{"compound": "Pca2_1 HfO2 (001) slab in vacuum (4 cation layers)", "system": "polar axis [001], substitutions of 2 F for one O, 2 per side per 26 Å², surfaces named by the polarization before relaxation", "method": "r2SCAN+rVV10", "remark": "not checked against measurements; the film left that phase as it relaxed, and what it became depends on the search", "average bond length in cation layer 1 from the positive polar surface [Å]": 2.077, "average bond length in cation layer 2 from the positive polar surface [Å]": 2.111, "average bond length in cation layer 3 from the positive polar surface [Å]": 2.111, "average bond length in cation layer 4 from the positive polar surface [Å]": 2.077}
{"compound": "a free-standing (111) film of 5 cation layers cut from cubic P-43m ZrO2", "system": "at +1.5% biaxial strain, bare, held to its symmetry", "method": "r2SCAN+rVV10", "remark": "not checked against measurements; keeps its phase only while its symmetry is held", "mean bond length in cation plane 1 from the higher-E_vac surface [Å]": 2.185, "mean bond length in cation plane 2 from the higher-E_vac surface [Å]": 2.180, "mean bond length in cation plane 3 from the higher-E_vac surface [Å]": 2.185, "mean bond length in cation plane 4 from the higher-E_vac surface [Å]": 2.182, "mean bond length in cation plane 5 from the higher-E_vac surface [Å]": 2.180}
{"compound": "freestanding anatase (I41/amd) TiO2 (101) slab with 4 cation layers", "system": "2×1 slab, coverage of 4 HF per 39 Å² on each face", "method": "r2SCAN+rVV10", "remark": "not checked against measurements; some molecules are loosely bound and turn easily; sensitive to the arrangement of H", "mean bond length in cation plane 1 from the higher-E_vac surface [Å]": 1.929, "mean bond length in cation plane 2 from the higher-E_vac surface [Å]": 1.945, "mean bond length in cation plane 3 from the higher-E_vac surface [Å]": 1.945, "mean bond length in cation plane 4 from the higher-E_vac surface [Å]": 1.932}
{"compound": "free-standing Hf0.5Zr0.5O2 slab (parent phase: monoclinic P21/c, orientation: (110), cation layers: 8)", "system": "hafnium and zirconium occupying alternate planes, 1 H2O added to each face of the 38 Å² cell", "method": "r2SCAN+rVV10", "remark": "not checked against measurements; sensitive to the arrangement of H", "mean bond length in cation plane 1 from the higher-E_vac surface [Å]": 2.090, "mean bond length in cation plane 2 from the higher-E_vac surface [Å]": 2.134, "mean bond length in cation plane 3 from the higher-E_vac surface [Å]": 2.128, "mean bond length in cation plane 4 from the higher-E_vac surface [Å]": 2.132, "mean bond length in cation plane 5 from the higher-E_vac surface [Å]": 2.132, "mean bond length in cation plane 6 from the higher-E_vac surface [Å]": 2.128}
{"compound": "substrate-free film of 10 cation layers cut parallel to (11-20) from a wurtzite-type AlN crystal (P63mc)", "system": "with 1 adsorbed NH3 per face in a 27 Å² surface unit cell", "method": "r2SCAN+rVV10", "remark": "not checked against measurements", "average bond length in cation layer 1 from the surface (averaged over both surfaces) [Å]": 1.842, "average bond length in cation layer 2 from the surface (averaged over both surfaces) [Å]": 1.882, "average bond length in cation layer 3 from the surface (averaged over both surfaces) [Å]": 1.891, "average bond length in cation layer 4 from the surface (averaged over both surfaces) [Å]": 1.888, "average bond length in cation layer 5 from the surface (averaged over both surfaces) [Å]": 1.888}
{"compound": "a free-standing (11-20) film of 6 cation layers cut from α (corundum, R-3c) Al2O3", "system": "indexed on a 4.8 × 4.8 × 13.0 Å cell, with 1 H2O taken up on each face per 36 Å² cell", "method": "r2SCAN+rVV10", "remark": "not checked against measurements", "average bond length in cation layer 1 from the surface (averaged over both surfaces) [Å]": 1.877, "average bond length in cation layer 2 from the surface (averaged over both surfaces) [Å]": 1.897, "average bond length in cation layer 3 from the surface (averaged over both surfaces) [Å]": 1.899}
{"compound": "a free-standing (001) film of 11 cation layers cut from rutile (P42/mnm) SnO2", "system": "bare", "method": "r2SCAN+rVV10", "remark": "not checked against measurements", "average bond length in cation layer 1 from the surface (averaged over both surfaces) [Å]": 1.976, "average bond length in cation layer 2 from the surface (averaged over both surfaces) [Å]": 2.087, "average bond length in cation layer 3 from the surface (averaged over both surfaces) [Å]": 2.058, "average bond length in cation layer 4 from the surface (averaged over both surfaces) [Å]": 2.067, "average bond length in cation layer 5 from the surface (averaged over both surfaces) [Å]": 2.058, "average bond length in cation layer 6 from the surface (averaged over both surfaces) [Å]": 2.065}